Simulation summary

Task: estimate the PBE+D3(BJ) result for W3MoSe6Te2 in Pm (-2.4% biaxial strain in the (001) plane, other dimensions held).
Answer: total energy per atom referenced to zero strain 17.25 meV/atom and average in-plane stress (σ_xx + σ_yy)/2 (tensile > 0) -5.671 GPa